crystal, symmetry, system, functional, remark, result
Im-3m Na(110) on Cmcm BaPdS2(010), -, -, r2SCAN+rVV10, -, minimum atom–atom distance between film and substrate 2.69 Å; interfacial dipole energy -0.195 eV
cubic CdS(110)/cubic BaTe(100) junction, -, -, r2SCAN+rVV10, -, work per unit area to separate the interface into two free surfaces 0.425 J m-2; minimum atom–atom distance between film and substrate 2.91 Å; interfacial dipole energy 1.25 eV
WSeTe/MoSe2 heterobilayer, -, -, r2SCAN+rVV10, -, interlayer adhesion energy 17.8 meV Å⁻²; interlayer spacing 3.73 Å; interface dipole potential step -0.123 eV
hexagonal Zr(10-10)/orthorhombic GeAsSe(001) contact, -, -, r2SCAN+rVV10 with HSE06 band edges, this method failed a lab check: a barrier's change between two metals on one substrate, electron barrier height 1.12 eV; hole barrier height 1.16 eV
tetragonal Mo3B2(201)/cubic GeTe(110) junction, -, -, r2SCAN+rVV10, this method failed a lab check: work of separation, work per unit area to separate the interface into two free surfaces 2.29 J m-2
I4/mmm TiGa3(112) on Pnma YAlO3(001), -, -, r2SCAN+rVV10 with HSE06 band edges, this method failed a lab check: a barrier's change between two metals on one substrate, electron barrier height 3.28 eV; hole barrier height 4.07 eV
Tm contact to Cd2SeTe(110), -, -, r2SCAN with HSE06 band edges, this method failed a lab check: a barrier's change between two contacts on one III–V crystal; this method failed a lab check: a barrier's change between two nitrides or other such compounds on Si or Ge; 4f levels left out, electron barrier height -0.125 eV; hole barrier height 1.22 eV
Rh(110)–1L-PtSe2 interface, -, -, r2SCAN+rVV10, -, unrelaxed interfacial cleavage energy 1.91 J m-2; interfacial spacing 2.13 Å; contact work function 4.50 eV; change in vacuum level upon adsorption of the 2D material 0.531 eV
AlB2-type YbSi2(11-20)/cubic MgAu(111) junction, -, -, r2SCAN+rVV10, -, work per unit area to separate the interface into two free surfaces 1.77 J m-2; minimum atom–atom distance between film and substrate 2.41 Å; contact potential difference -0.355 eV
cubic Rb2S(110)/tetragonal CuGaSe2(110) junction, -, -, r2SCAN+rVV10, -, work per unit area to separate the interface into two free surfaces 0.763 J m-2; minimum atom–atom distance between film and substrate 2.21 Å; interfacial dipole energy -2.21 eV
orthorhombic RbO(011)/tetragonal SnO2(100) heterointerface, -, -, r2SCAN+rVV10 with HSE06 band edges, -, valence band offset of RbO with respect to SnO2 2.75 eV; conduction band offset of RbO with respect to SnO2 3.39 eV
SrSi2, P4332, -, r²SCAN, -, r2SCAN work of adhesion to Al(111) 1.00 J m-2
Ti5N2, C2/c, (310) slab, r²SCAN, -, E_surf 2.5 J m-2
a-HfO2–Pt3Hf interface, -, -, r²SCAN, a learned potential made the glass; this method failed a lab check: effective work function on HfO₂, eWF 4.51 eV
"rock-salt MgO(100)/half-Heusler YNiSb(110) junction, coincidence cell 3", -, -, r2SCAN+rVV10, -, work per unit area to separate the interface into two free surfaces 0.680 J m-2; minimum atom–atom distance between film and substrate 2.35 Å; interfacial dipole energy -1.23 eV
I4/mmm Ca4As2O(001) on P-3m1 ZrSe2(0001), -, -, r2SCAN+rVV10 with HSE06 band edges, -, valence band offset of Ca4As2O with respect to ZrSe2 0.368 eV; conduction band offset of Ca4As2O with respect to ZrSe2 1.38 eV
Nb3Fe8Al, P3m1, -, r²SCAN, the magnetic order is undecided, magnetic moment per atom 1.3 μB per atom
orthorhombic PtGe2(101)/cubic BaO(100) junction, -, -, r2SCAN+rVV10, -, minimum atom–atom distance between film and substrate 1.88 Å; interfacial dipole energy 2.63 eV
hexagonal Zr(0001)/trigonal SnS2(0001) junction, -, -, r2SCAN+rVV10, this method failed a lab check: work of separation, work per unit area to separate the interface into two free surfaces 3.44 J m-2
orthorhombic Si2N2O(110)/β-TeO3(01-12) junction, -, -, r2SCAN+rVV10, -, work per unit area to separate the interface into two free surfaces 2.68 J m-2; minimum atom–atom distance between film and substrate 1.44 Å; interfacial dipole energy -2.75 eV
bilayer FeTe, -, -, r2SCAN+rVV10, this method failed a lab check: work of separation, energy per unit area required to separate the layers 0.348 J m-2
R-3 MnTiO3(0001) on P-3m1 BaMg2Bi2(0001), -, -, r2SCAN+rVV10, -, work per unit area to separate the interface into two free surfaces 1.70 J m-2; minimum atom–atom distance between film and substrate 2.26 Å; interfacial dipole energy -2.26 eV
hexagonal Ti2AlC(0001)/orthorhombic BaTiO3(100) junction, -, -, r2SCAN+rVV10, -, minimum atom–atom distance between film and substrate 2.06 Å; interfacial dipole energy 0.660 eV
Co3Al on amorphous Al2O3, -, -, r2SCAN with HSE06 band edges, a learned potential made the glass; doubtful, hole barrier height 4.35 eV